Task: estimate the HSE06 on r²SCAN geometries result for one Ni interstitial in carbon-doped oxide (SiCOH) with one in four bridges being CH2 (-1 charge state, Fermi level at the middle of the gap, averaged over supercells using the most stable site in each) (remark: not checked against measurements; the glass is a bond-switching model).
Answer: solution energy relative to a free nickel atom 0.21 eV

Task: estimate the DD-PBE0 on r²SCAN geometries result for an extra Ge atom in silicon-rich hydrogenated amorphous silicon nitride (SiN:H) with 13% H (charge +2, Fermi level at mid-gap, mean over cells' lowest sites) (remark: not checked against measurements; the glass is a bond-switching model).
Answer: solution energy relative to a free germanium atom -0.33 eV

Task: estimate the RPBE on r²SCAN geometries result for Sb_Si in cobalt disilicide [Fm-3m] (rich limits from the elemental reference phases or the onset of spontaneous vacancy formation, neglecting secondary compound phases) (remark: not checked against measurements).
Answer: heat of solution of bulk antimony at the Co-rich limit 1.05 eV and heat of solution of bulk antimony at the Si-rich limit 1.67 eV

Task: estimate the RPBE on r²SCAN geometries result for Pt_V in vanadium nitride [P-6m2] (rich limits from the elemental reference phases or the onset of spontaneous vacancy formation, neglecting secondary compound phases) (remark: not checked against measurements).
Answer: heat of solution of bulk platinum at the V-rich limit 5.84 eV and heat of solution of bulk platinum at the N-rich limit 3.89 eV

Q: What does RPBE on rescaled r²SCAN geometries give for S trapped at a vacancy of Si in Ti5Si3 [P63/mcm] (S next to 9 Ti and 2 Si, including the vacancy's formation, S taken from S2 gas, removed Si referred to the pure element) (remark: not checked against measurements)?
A: The solution energy E_sol excluding zero-point energy is -0.92 eV and the energy of solution corrected for zero-point vibrations using r2SCAN frequencies is -0.89 eV.

Task: estimate the PBEsol on r²SCAN geometries result for interstitial Ti in amorphous Si3N4 (+3 charge state, Fermi level at the middle of the gap, averaged over supercells using the most stable site in each) (remark: not checked against measurements; a learned potential made the glass; the guest binds to a flaw of the glass in some cells; this method may prefer other sites).
Answer: solution energy with bulk titanium as the reference state 0.97 eV and solution energy relative to a free titanium atom -4.86 eV

Q: What does PBEsol on r²SCAN geometries give for Ir_N in Ta4N3 [I4/mmm] (B1-derived structure with ordered vacancies, energetically preferred inequivalent site) (remark: not checked against measurements)?
A: The E_sol(Ir) vs. bulk Ir and N2 is 7.55 eV.

Task: estimate the DFT-r2SCAN result for Ga_Ru in ruthenium aluminide [Pm-3m] (rich limits from the elemental reference phases or the onset of spontaneous vacancy formation, neglecting secondary compound phases) (remark: not checked against measurements).
Answer: heat of solution of bulk gallium at the Ru-rich limit 0.31 eV and heat of solution of bulk gallium at the Al-rich limit -1.11 eV

Task: estimate the DFT-r2SCAN result for In on Ta's site in TaC [Fm-3m] (remark: not checked against measurements).
Answer: solution energy of In relative to bulk In and bulk Ta 4.98 eV

Task: estimate the DFT-r2SCAN result for Zn on P's site in MoP [P-6m2] (remark: not checked against measurements).
Answer: solution energy of Zn relative to bulk Zn and bulk P 2.24 eV

Task: estimate the RPBE on r²SCAN geometries result for interstitial In in amorphous Cu50Ta50 (starting positions at the largest voids, after relaxation, mean over sites) (remark: not checked against measurements; a learned potential made the glass).
Answer: solution energy with bulk indium as the reference state 1.00 eV and solution energy at the easiest hop's saddle against bulk In 2.00 eV

Q: What does r²SCAN+rVV10 on rescaled r²SCAN geometries give for the bound S–vacancy pair, with the vacancy on the Ti site, in titanium carbide [Fm-3m] (S in a Ti vacancy surrounded by 5 Ti and 6 C, C host atoms displaced from ideal sites, vacancy creation included, S supplied from S2 gas, removed Ti to pure Ti) (remark: not checked against measurements)?
A: The solution energy E_sol excluding zero-point energy is 5.20 eV and the energy of solution corrected for zero-point vibrations using r2SCAN frequencies is 5.26 eV.